Q: What does GGA-PBEsol give for the perovskite polymorph of NaTaO3 (coherently strained (001) film, biaxial ε∥ = +1%, P21/m symmetry, referred to pseudocubic axes with b ≥ a) (remark: the same calculation in PBEsol on the r2SCAN+rVV10 structure missed its lab check)?
A: The optical permittivity along a is 5.29, the optical permittivity along b is 5.29 and the optical permittivity along c is 5.25.

Q: What does PBEsol on r2SCAN+rVV10 geometries give for rutile TiO2 ((111) epilayer with 0% strain along both in-plane directions, space group P42/mnm, axes as in undistorted rutile, ordered a ≤ b) (remark: this method missed its lab check)?
A: The optical permittivity along a is 7.40, the optical permittivity along b is 7.40 and the optical permittivity along c is 8.86.

Q: What does GGA-PBEsol give for rutile TiO2 ((111) film strained 25% of the way to the lattice of RhO2, space group Imma, the ideal rutile cell's axes a ≤ b) (remark: the same calculation in PBEsol on the r2SCAN+rVV10 structure missed its lab check; its symmetry isn't settled)?
A: The optical permittivity along a is 7.29, the optical permittivity along b is 7.29 and the optical permittivity along c is 8.75.

Task: estimate the PBEsol on r2SCAN+rVV10 geometries result for perovskite BaTiO3:Ca (2 Ca_Ba per 8 f.u.) (stress-free crystal modeled by one SQS with P4mm symmetry, pseudocubic lattice constants a ≤ b ≤ c) (remark: this method missed its lab check).
Answer: optical permittivity along a 6.27, optical permittivity along b 6.27 and optical permittivity along c 5.54

Q: What does GGA-PBEsol give for perovskite SrTiO3:Ba (3 Ba_Sr per 4 f.u.) (lowest arrangement found, (001) film at +3% biaxial strain, space group Pmm2, pseudocubic axes a ≤ b) (remark: the same calculation in PBEsol on the r2SCAN+rVV10 structure missed its lab check; for one orientation of the dopants)?
A: The optical permittivity along a is 5.40, the optical permittivity along b is 5.40 and the optical permittivity along c is 6.01.

Q: What does DFT-LDA give for a (001) superlattice of perovskite SrTiO3 and CaHfO3 (1 and 1 cation planes in turn, stress-free, space group Pc, pseudocubic axes a ≤ b) (remark: the same calculation in PBEsol on the r2SCAN+rVV10 structure missed its lab check)?
A: The optical permittivity along a is 5.12, the optical permittivity along b is 5.12 and the optical permittivity along c is 5.14.

Q: What does GGA-PBEsol give for anatase TiO2 with 5 Hf for Ti in 8 formula units (one quasi-random cell, stress-free, space group P2, the ideal anatase cell's axes a ≤ b) (remark: the same calculation in PBEsol on the r2SCAN+rVV10 structure missed its lab check)?
A: The optical permittivity along a is 5.06, the optical permittivity along b is 5.06 and the optical permittivity along c is 4.75.

Q: What does PBEsol on r2SCAN+rVV10 geometries give for the perovskite polymorph of CaZrO3 (coherently strained (110) film, biaxial ε∥ = 0%, P-1 symmetry, referred to pseudocubic axes with b ≥ a) (remark: this method missed its lab check)?
A: The optical permittivity along a is 4.63, the optical permittivity along b is 4.71 and the optical permittivity along c is 4.71.

Q: What does DFT-LDA give for the perovskite polymorph of BaTiO3 (film orientation: (001), in-plane lattice: clamped to SrVO3, space group: P4mm, axes: pseudocubic with a ≤ b) (remark: the same calculation in PBEsol on the r2SCAN+rVV10 structure missed its lab check)?
A: The optical permittivity along a is 6.15, the optical permittivity along b is 6.15 and the optical permittivity along c is 5.15.

Task: estimate the PBEsol on r2SCAN+rVV10 geometries result for a SrTiO3-based perovskite alloy with 1 In on the Ti sublattice and 1 F on the O sublattice per 8 formula units (most favorable arrangement found, cell and ions relaxed, space group P1, referred to pseudo-cubic axes a ≤ b ≤ c) (remark: this method missed its lab check).
Answer: optical permittivity along a 5.62, optical permittivity along b 5.66 and optical permittivity along c 5.37

Q: What does DFT-LDA give for Ga-doped anatase TiO2 with 1 Ga on the Ti sublattice and 1 H at interstitial sites per 16 f.u. (minimum-energy configuration among those examined, symmetry P1, at zero applied stress, ideal anatase axes ordered a ≤ b) (remark: the same calculation in PBEsol on the r2SCAN+rVV10 structure missed its lab check)?
A: The optical permittivity along a is 6.68, the optical permittivity along b is 6.56 and the optical permittivity along c is 6.03.

Task: estimate the DFT-LDA result for BaTiO3 perovskite with 1 Ba on Ti sites and 1 oxygen vacancy per 8 f.u. (stress-free monoclinic Cm phase, most stable ordering found, pseudocubic frame with a ≤ b ≤ c) (remark: the same calculation in PBEsol on the r2SCAN+rVV10 structure missed its lab check; its symmetry isn't settled).
Answer: optical permittivity along a 5.05, optical permittivity along b 5.05 and optical permittivity along c 4.75